DFT results

## Rb2Ba2Mn3TeO12 (space group P-3m1)
r2SCAN+U results
density ρ: 5.21 g/cm^3
formation energy ΔE_cp relative to the most competing phases: 48 meV/atom

## WPtAg (space group R-3m)
r²SCAN results
net magnetization: 0.00 Bohr magnetons per atom

## La6ReO12 (space group R-3, #148)
r²SCAN results
density ρ: 6.61 g/cm^3
formation energy ΔE_cp relative to the most competing phases: 13 meV/atom
cohesive energy (E_coh): 6.77 eV/atom

## V4SiO6 (space group Pnma, #62)
r2SCAN+U results
density ρ: 5.05 g/cm^3
formation energy ΔE_cp relative to the most competing phases: 137 meV/atom

## Mg6Zr2C (space group P-3m1, #164)
r²SCAN results
formation energy: -0.25 eV/atom

## cubic SrTiO3 (space group Pm-3m)
r2SCAN+U+rVV10 results
density ρ: 5.13 g/cm^3
formation energy ΔE_cp relative to the most competing phases: -53 meV/atom
experimental value: density = 5.11 g/cm³ (theoretical full density)

## NaPd3Si2 (space group Imma, #74)
r²SCAN results
net magnetization: 0.00 Bohr magnetons per atom

## GeNb4Se8 (0001) (space group P63mc, #186)
r2SCAN+rVV10 results
surface formation energy: 0.18 J/m²

## Co6Pt18BP3 (space group P4/mmm)
r²SCAN results
volume: 14.4 Å³ per atom

## TlO(OH) (space group P21/c), (100) surface
r2SCAN+rVV10 results
surface formation energy: 0.73 J/m²

## Co3Ga (space group P63/mmc), (10-10) surface, slab: large
r²SCAN results
E_ad of O using r²SCAN: 0.19 eV

## Ga3SbBr6 (space group P21, #4)
r2SCAN+rVV10 results
formation energy ΔE_cp relative to the most competing phases: 35 meV/atom

## Li3CuO3 (space group P42/mnm, #136)
r2SCAN+rVV10 results
formation energy: -1.34 eV/atom

## YS2 (space group P21/c, #14)
r²SCAN results
density ρ: 4.19 g/cm^3
formation energy ΔE_cp relative to the most competing phases: 19 meV/atom
cohesive energy (E_coh): 5.32 eV/atom
experimental value: YS2 (phase not stated): density = 4.35 g/cm³ (x-ray)

## Ti2FeAl3 (11-20) (space group R-3m, #166)
r²SCAN results
E_vac − E_F: 4.31 eV

## Ca2BiI (space group R-3m, #166), interstitial H atom (H_i)
r2SCAN+rVV10, against HSE06's band edges results
defect donor level below the conduction band edge: 1.13 eV
acceptor transition level relative to the valence band maximum: 0.45 eV
deepest defect energy level (above the VBM or below the CBM, whichever is closer): 0.45 eV
formation energy of interstitial H⁺ with the Fermi level at the valence band maximum: 0.95 eV